Calculated properties

Crystal, Space group, System, Functional, Remark, Result
CaGa3Al, I4mm, "neutral Ca vacancy, 25-atom cell, from the pure elements", SCAN, doubtful: it includes the strain energy of another functional's geometry, formation energy 2.65 eV
Sc₆In₂N, #225, "point defect Krᵢ×, simulation box of 36 atoms", PBEsol, -, density of states within about 0.4 eV of the Fermi level 0.794 states/eV per atom
rutile GeO2, P42/mnm, "Na substituting for Ge, 1 in 16", PBEsol, "doubtful: the moment doesn't fit the electron count, so bands are partly filled on this k-mesh", net spin moment of the cell 1.887 μB; largest spin moment on one atom 0.245 μB
La4Y4Bi3Sb, I4mm, -, r2SCAN, -, density 7.082 g/cm³; mean distance to the nearest neighbour 3.334 Å; lattice constant a 6.593 Å; lattice constant c 17.91 Å; mean distance from Bi to its 9 nearest neighbours 3.372 Å; mean distance from Sb to its 9 nearest neighbours 3.351 Å
ThSiSe, #139, "point defect Ni_{Si}, 1 of 10 replaced", HSE06, doubtful, density of states within about 0.4 eV of the Fermi level 0.204 states/eV per atom
ordered MoS₀.₂₅Se₀.₇₅Te, #1, "point defect Se_{Te}× (site 1 of 4), relative to the pure elements, supercell of 24 atoms", SCAN+rVV10, doubtful: it includes the strain energy of another functional's geometry, formation energy -0.60 eV
Al2TaNbO8, Cm, "P substituting for O (site 6 of 8), 6.25% P", r2SCAN, -, net spin moment of the cell 1 μB; largest spin moment on one atom 0.327 μB
PtAg₈, #139, "(001) surface, 6.0 Å thin film", r2SCAN+SOC, doubtful: it includes the strain energy of another functional's geometry, surface energy 1.14 J/m2